BN (F-43m, cubic), N vacancy defect neighboring a C atom occupying a B lattice site, charge +1, spin 1/2, about C3v symmetry, nucleus: B with 4 N at 1.56 to 1.57 Å, 5.25 Å from the atom with the most spin, mean of 3 alike by DD-PBE0 on HSE06 geometries => isotropic component of the boron-11 hyperfine interaction 2.75 MHz, dipolar hyperfine coupling T of ¹¹B (A∥ = a_iso + 2T) 0.53 MHz, boron-11 quadrupole coupling constant (QCC) 0.24 MHz, spin-up minus spin-down electron count in the atom's Voronoi cell 0.004 electrons